Calculated properties

| compound | symmetry | case | lab value | functional | remark | result |
|---|---|---|---|---|---|---|
| TaTiCo2 | P4/mmm | 1 + 1 superlattice | - | PBEsol | - | density 10.79 g/cm³; mean distance to the nearest neighbour 2.588 Å; lattice constant a 4.230 Å; lattice constant c 2.982 Å; mean distance from Ti to its 8 nearest neighbours 2.588 Å; mean distance from Ta to its 8 nearest neighbours 2.588 Å |
| Sc2Ni8ZnAu | P-4m2, tetragonal | 2 + 2 superlattice | - | r2SCAN | - | density 8.972 g/cm³; mean distance to the nearest neighbour 2.494 Å; lattice constant a 4.754 Å; lattice constant c 13.46 Å; mean distance from Zn to its 16 nearest neighbours 2.808 Å; mean distance from Au to its 16 nearest neighbours 2.829 Å |
| VWB2 | Imm2, orthorhombic | - | - | r2SCAN | - | density 10.13 g/cm³; mean distance to the nearest neighbour 2.190 Å; lattice constant a 3.152 Å; lattice constant b 6.170 Å; lattice constant c 4.321 Å; mean distance from B to its 6 nearest neighbours 2.329 Å |
| ZrIr2Sn | Cmcm | - | - | r2SCAN | - | density 13.68 g/cm³; mean distance to the nearest neighbour 2.757 Å; lattice constant a 3.187 Å; lattice constant b 12.51 Å; lattice constant c 7.240 Å; mean distance from Sn to its 9 nearest neighbours 2.902 Å |
| Cu2AlGaTe4 | Pc | 2 + 2 superlattice | - | HSE06 | - | density 5.514 g/cm³; mean distance to the nearest neighbour 2.606 Å; lattice constant a 7.380 Å; lattice constant b 8.583 Å; lattice constant c 7.381 Å; β of the conventional cell 108.9 ° |
| Ag2ScInS4 | P222_1, orthorhombic | 2 + 2 superlattice | - | HSE06 | - | density 4.247 g/cm³; mean distance to the nearest neighbour 2.486 Å; lattice constant a 5.877 Å; lattice constant b 11.46 Å; lattice constant c 5.851 Å; mean distance from In to its 4 nearest neighbours 2.471 Å |
| Ba2Ag2BiSb | P-6m2, hexagonal | 1 + 1 superlattice | - | PBEsol | - | density 7.300 g/cm³; mean distance to the nearest neighbour 3.071 Å; lattice constant a 4.861 Å; lattice constant c 9.128 Å; mean distance from Bi to its 3 nearest neighbours 2.807 Å; mean distance from Sb to its 3 nearest neighbours 2.807 Å |
| SrYLuH8 | Pmmm | 1 + 1 superlattice | - | r2SCAN | - | density 3.822 g/cm³; mean distance to the nearest neighbour 2.200 Å; lattice constant a 5.135 Å; lattice constant b 5.230 Å; lattice constant c 5.816 Å; mean distance from Y to its 8 nearest neighbours 2.222 Å |
| Sc2Ag2Cu2InGa | P-4m2, tetragonal | 2 + 2 superlattice | - | r2SCAN | - | density 7.591 g/cm³; mean distance to the nearest neighbour 2.777 Å; lattice constant a 4.560 Å; lattice constant c 12.99 Å; mean distance from In to its 8 nearest neighbours 2.843 Å; mean distance from Ga to its 8 nearest neighbours 2.756 Å |
| IrRhSi2 | Pmn2_1, orthorhombic | 2 + 2 superlattice | - | r2SCAN | - | density 10.49 g/cm³; mean distance to the nearest neighbour 2.409 Å; lattice constant a 3.148 Å; lattice constant b 11.11 Å; lattice constant c 6.357 Å; mean distance from Ir to its 6 nearest neighbours 2.471 Å |
| TiRhCu2Ni2 | P-4m2, tetragonal | 2 + 2 superlattice | - | r2SCAN | - | density 9.032 g/cm³; mean distance to the nearest neighbour 2.459 Å; lattice constant a 4.684 Å; lattice constant c 6.624 Å; mean distance from Cu to its 6 nearest neighbours 2.352 Å; mean distance from Ni to its 6 nearest neighbours 2.332 Å |
| AgAuAl2S4 | P3m1, trigonal | 1 + 1 superlattice | - | HSE06 | - | density 5.537 g/cm³; mean distance to the nearest neighbour 2.392 Å; lattice constant a 3.511 Å; lattice constant c 13.68 Å; mean distance from Ag to its 4 nearest neighbours 2.651 Å; mean distance from Au to its 4 nearest neighbours 2.644 Å |
| Nb4MoCo3 | P4/mmm | - | - | PBEsol | - | density 9.302 g/cm³; mean distance to the nearest neighbour 2.647 Å; lattice constant a 3.172 Å; lattice constant c 11.43 Å; mean distance from Nb to its 14 nearest neighbours 2.835 Å |
| CoFeAl4 | P4/mmm | - | - | PBEsol | - | density 4.922 g/cm³; mean distance to the nearest neighbour 2.476 Å; lattice constant a 2.995 Å; lattice constant c 8.373 Å; mean distance from Co to its 8 nearest neighbours 2.477 Å |
| Cr2As | Fm-3m, cubic | - | Cr2As (P4/nmm): density 7.04 g/cm³ | PBEsol | not the ground state | density 6.743 g/cm³; mean distance to the nearest neighbour 2.428 Å; lattice constant a 5.607 Å; mean distance from As to its 8 nearest neighbours 2.428 Å |
| BaSrAg4Pd2 | C2/m, monoclinic | 2 + 2 superlattice | - | r2SCAN | - | density 7.763 g/cm³; mean distance to the nearest neighbour 2.840 Å; lattice constant a 10.61 Å; lattice constant b 4.581 Å; lattice constant c 15.31 Å; β of the conventional cell 91.44 ° |
| CoPdNi6Ge4 | P4mm, tetragonal | 1 + 1 superlattice | - | r2SCAN | - | density 9.021 g/cm³; mean distance to the nearest neighbour 2.334 Å; lattice constant a 3.498 Å; lattice constant c 12.16 Å; mean distance from Co to its 9 nearest neighbours 2.574 Å; mean distance from Pd to its 9 nearest neighbours 2.690 Å |
| BeMgCdSSe2 | Pmn2_1, orthorhombic | 2 + 2 superlattice | - | HSE06 | - | density 4.125 g/cm³; mean distance to the nearest neighbour 2.386 Å; lattice constant a 3.955 Å; lattice constant b 7.794 Å; lattice constant c 17.54 Å; mean distance from Mg to its 4 nearest neighbours 2.516 Å |
| ordered Hf0.5Ti0.5Te2 | C2/m, monoclinic | - | - | r2SCAN+D3(BJ) | - | density 7.062 g/cm³; mean distance to the nearest neighbour 2.803 Å; lattice constant a 14.89 Å; lattice constant b 3.874 Å; lattice constant c 6.721 Å; β of the conventional cell 116.7 ° |
| MgCdGe2P4 | R3m | 1 + 1 superlattice | - | r2SCAN | - | density 3.695 g/cm³; mean distance to the nearest neighbour 2.350 Å; lattice constant a 3.994 Å; lattice constant c 39.60 Å; mean distance from Mg to its 4 nearest neighbours 2.479 Å; mean distance from Cd to its 4 nearest neighbours 2.500 Å |
| Mg2Cd2CoCu3 | P4mm, tetragonal | 1 + 1 superlattice | - | PBEsol | - | density 7.291 g/cm³; mean distance to the nearest neighbour 2.666 Å; lattice constant a 4.435 Å; lattice constant c 6.056 Å; mean distance from Mg to its 14 nearest neighbours 2.852 Å; mean distance from Cd to its 14 nearest neighbours 2.874 Å |
| NbWC2 | Pmc21 | 4 + 4 superlattice | - | r2SCAN | - | density 11.35 g/cm³; mean distance to the nearest neighbour 2.215 Å; lattice constant a 2.851 Å; lattice constant b 11.96 Å; lattice constant c 5.163 Å; mean distance from W to its 6 nearest neighbours 2.213 Å |
| Ni2Pd2Si | Cmmm | 3 + 3 superlattice | - | r2SCAN | - | density 8.902 g/cm³; mean distance to the nearest neighbour 2.326 Å; lattice constant a 3.776 Å; lattice constant b 9.744 Å; lattice constant c 10.90 Å; mean distance from Pd to its 2 nearest neighbours 2.402 Å |
| TiWRu6Al4 | Pmmm, orthorhombic | 1 + 1 superlattice | - | r2SCAN | - | density 9.491 g/cm³; mean distance to the nearest neighbour 2.579 Å; lattice constant a 3.044 Å; lattice constant b 4.276 Å; lattice constant c 12.71 Å; mean distance from Ti to its 8 nearest neighbours 2.634 Å |
| LaNi | P6_3/mmc, hexagonal | - | - | PBEsol | - | density 7.420 g/cm³; mean distance to the nearest neighbour 2.686 Å; lattice constant a 4.547 Å; lattice constant c 4.940 Å; mean distance from Ni to its 2 nearest neighbours 2.470 Å |
| AgInSTe | R3m | - | - | r2SCAN | - | density 5.392 g/cm³; mean distance to the nearest neighbour 2.631 Å; lattice constant a 4.374 Å; lattice constant c 21.32 Å; mean distance from S to its 4 nearest neighbours 2.643 Å |
| CrFeGe2 | Fm-3m, cubic | - | - | PBEsol | - | density 8.501 g/cm³; mean distance to the nearest neighbour 2.523 Å; lattice constant a 5.826 Å; mean distance from Ge to its 8 nearest neighbours 2.523 Å |
| TaFe2Ni2Zn | P-4m2, tetragonal | 2 + 2 superlattice | - | PBEsol | - | density 11.06 g/cm³; mean distance to the nearest neighbour 2.436 Å; lattice constant a 4.643 Å; lattice constant c 6.623 Å; mean distance from Fe to its 6 nearest neighbours 2.319 Å; mean distance from Ni to its 6 nearest neighbours 2.338 Å |
| TiCo2CuGa2 | Amm2, orthorhombic | - | - | r2SCAN | - | density 8.209 g/cm³; mean distance to the nearest neighbour 2.474 Å; lattice constant a 2.989 Å; lattice constant b 4.058 Å; lattice constant c 12.30 Å; mean distance from Ga to its 14 nearest neighbours 2.701 Å |
| CdHgOTe | P-4, tetragonal | 2 + 2 superlattice | - | r2SCAN | - | density 7.710 g/cm³; mean distance to the nearest neighbour 2.392 Å; lattice constant a 5.842 Å; lattice constant c 11.53 Å; mean distance from Cd to its 2 nearest neighbours 2.217 Å; mean distance from Hg to its 2 nearest neighbours 2.309 Å |
| CaCoAuSiGe | P-4m2, tetragonal | 2 + 2 superlattice | - | PBEsol | - | density 7.692 g/cm³; mean distance to the nearest neighbour 2.565 Å; lattice constant a 4.083 Å; lattice constant c 10.28 Å; mean distance from Si to its 5 nearest neighbours 2.405 Å; mean distance from Ge to its 5 nearest neighbours 2.486 Å |
| ordered Si0.5Sn0.25Ge0.25 | P-4m2, tetragonal | 3 + 3 superlattice | - | r2SCAN | - | density 4.254 g/cm³; mean distance to the nearest neighbour 2.493 Å; lattice constant a 4.086 Å; lattice constant c 17.36 Å; mean distance from Ge to its 4 nearest neighbours 2.444 Å; mean distance from Sn to its 4 nearest neighbours 2.566 Å |